Computed values

HSE06 + spin-orbit coupling predicts that mobile holes (h⁺) in IrSi₃P₃ (P2₁) has a Seebeck coefficient at 300 K and a carrier concentration of 1e+18 cm⁻³ of 583 uV/K, a Seebeck coefficient at 300 K and a carrier concentration of 1e+19 cm⁻³ of 387 uV/K, a Seebeck coefficient at 300 K and a carrier concentration of 1e+20 cm⁻³ of 204 uV/K and a Seebeck coefficient at 300 K and a carrier concentration of 1e+21 cm⁻³ of 64 uV/K. r2SCAN + spin-orbit coupling predicts that holes in RaF2 (Fm-3m) (remark: The holes are so heavy that they may hop rather than move in bands, which the calculation assumes) has a Seebeck coefficient at 300 K and a carrier concentration of 1e+18 cm⁻³ of 827 uV/K, a Seebeck coefficient at 300 K and a carrier concentration of 1e+19 cm⁻³ of 629 uV/K, a Seebeck coefficient at 300 K and a carrier concentration of 1e+20 cm⁻³ of 431 uV/K and a Seebeck coefficient at 300 K and a carrier concentration of 1e+21 cm⁻³ of 239 uV/K. r2SCAN + spin-orbit coupling predicts that holes in Ba4Si2Te5Se3 (P1) has a Seebeck coefficient at 300 K and a carrier concentration of 1e+18 cm⁻³ of 452 uV/K, a Seebeck coefficient at 300 K and a carrier concentration of 1e+19 cm⁻³ of 260 uV/K, a Seebeck coefficient at 300 K and a carrier concentration of 1e+20 cm⁻³ of 110 uV/K and a Seebeck coefficient at 300 K and a carrier concentration of 1e+21 cm⁻³ of 21 uV/K. r2SCAN + spin-orbit coupling gives electron transport in AlNa₃P₂ (Ibam) a Seebeck coefficient at 300 K and a carrier concentration of 1e+18 cm⁻³ of -471 uV/K, a Seebeck coefficient at 300 K and a carrier concentration of 1e+19 cm⁻³ of -277 uV/K, a Seebeck coefficient at 300 K and a carrier concentration of 1e+20 cm⁻³ of -117 uV/K and a Seebeck coefficient at 300 K and a carrier concentration of 1e+21 cm⁻³ of -38 uV/K. HSE06 + spin-orbit coupling predicts that mobile holes (h⁺) in Rh₂NbYSb₂ (Pmn2₁) has a Seebeck coefficient at 300 K and a carrier concentration of 1e+18 cm⁻³ of 493 uV/K, a Seebeck coefficient at 300 K and a carrier concentration of 1e+19 cm⁻³ of 298 uV/K, a Seebeck coefficient at 300 K and a carrier concentration of 1e+20 cm⁻³ of 122 uV/K and a Seebeck coefficient at 300 K and a carrier concentration of 1e+21 cm⁻³ of 55 uV/K. r2SCAN + spin-orbit coupling gives electron transport in In₂CaP₂ (P6₃/mmc) (remark: The undoped crystal's own electrons and holes change the coefficient by 10 μV/K or more up to 10¹⁸ per cm³ at 900 K, and the second set's often at heavier doping and lower temperature too. Those values hang on the gap, and on giving electrons and holes the same relaxation time. r2SCAN usually makes a gap too narrow. HSE06 gives these bands a gap of 1.12 eV) a Seebeck coefficient at 300 K and a carrier concentration of 1e+18 cm⁻³ of -424 uV/K, a Seebeck coefficient at 300 K and a carrier concentration of 1e+19 cm⁻³ of -232 uV/K, a Seebeck coefficient at 300 K and a carrier concentration of 1e+20 cm⁻³ of -85 uV/K and a Seebeck coefficient at 300 K and a carrier concentration of 1e+21 cm⁻³ of -55 uV/K. r2SCAN + spin-orbit coupling gives electrons in antiperovskite Sr3PbO (Pm-3m) (remark: The undoped crystal's own electrons and holes change the coefficient by 10 μV/K or more up to 10¹⁹ per cm³ at 300 K, up to 10²⁰ at 600 K and up to 10²⁰ at 900 K, and the second set's often at heavier doping and lower temperature too. Those values, of which some even have their sign reversed, hang on the gap, and on giving electrons and holes the same relaxation time. r2SCAN usually makes a gap too narrow. HSE06 gives these bands a gap of 0.02 eV) a Seebeck coefficient at 300 K and a carrier concentration of 1e+18 cm⁻³ of -25 uV/K, a Seebeck coefficient at 300 K and a carrier concentration of 1e+19 cm⁻³ of -159 uV/K, a Seebeck coefficient at 300 K and a carrier concentration of 1e+20 cm⁻³ of -67 uV/K and a Seebeck coefficient at 300 K and a carrier concentration of 1e+21 cm⁻³ of -23 uV/K. HSE06 + spin-orbit coupling predicts that mobile holes (h⁺) in zircon-type yttrium(III) phosphate has a Seebeck coefficient at 300 K and a carrier concentration of 1e+18 cm⁻³ of 667 uV/K, a Seebeck coefficient at 300 K and a carrier concentration of 1e+19 cm⁻³ of 469 uV/K, a Seebeck coefficient at 300 K and a carrier concentration of 1e+20 cm⁻³ of 276 uV/K and a Seebeck coefficient at 300 K and a carrier concentration of 1e+21 cm⁻³ of 126 uV/K. r2SCAN + spin-orbit coupling gives holes in Pd3PtS4 (P42/m) (remark: The undoped crystal's own electrons and holes change the coefficient by 10 μV/K or more up to 10¹⁹ per cm³ at 300 K, up to 10²⁰ at 600 K and up to 10²⁰ at 900 K, and the second set's often at heavier doping and lower temperature too. Those values, of which some even have their sign reversed, hang on the gap, and on giving electrons and holes the same relaxation time. r2SCAN usually makes a gap too narrow. HSE06 gives these bands a gap of 0.76 eV) a Seebeck coefficient at 300 K and a carrier concentration of 1e+18 cm⁻³ of 29 uV/K, a Seebeck coefficient at 300 K and a carrier concentration of 1e+19 cm⁻³ of 178 uV/K, a Seebeck coefficient at 300 K and a carrier concentration of 1e+20 cm⁻³ of 204 uV/K and a Seebeck coefficient at 300 K and a carrier concentration of 1e+21 cm⁻³ of 53 uV/K. HSE06 + spin-orbit coupling gives mobile holes (h⁺) in MgBa₄Si₂N₆ (Fddd) a Seebeck coefficient at 300 K and a carrier concentration of 1e+18 cm⁻³ of 700 uV/K, a Seebeck coefficient at 300 K and a carrier concentration of 1e+19 cm⁻³ of 502 uV/K, a Seebeck coefficient at 300 K and a carrier concentration of 1e+20 cm⁻³ of 306 uV/K and a Seebeck coefficient at 300 K and a carrier concentration of 1e+21 cm⁻³ of 124 uV/K. HSE06 + spin-orbit coupling gives mobile holes (h⁺) in AlAgBaF₆ (P312) (remark: The holes are so heavy that they may hop rather than move in bands, which the calculation assumes) a Seebeck coefficient at 300 K and a carrier concentration of 1e+18 cm⁻³ of 810 uV/K, a Seebeck coefficient at 300 K and a carrier concentration of 1e+19 cm⁻³ of 612 uV/K, a Seebeck coefficient at 300 K and a carrier concentration of 1e+20 cm⁻³ of 414 uV/K and a Seebeck coefficient at 300 K and a carrier concentration of 1e+21 cm⁻³ of 216 uV/K. HSE06 + spin-orbit coupling gives electron transport in takedaite (tricalcium borate) a Seebeck coefficient at 300 K and a carrier concentration of 1e+18 cm⁻³ of -410 uV/K, a Seebeck coefficient at 300 K and a carrier concentration of 1e+19 cm⁻³ of -219 uV/K and a Seebeck coefficient at 300 K and a carrier concentration of 1e+20 cm⁻³ of -72 uV/K.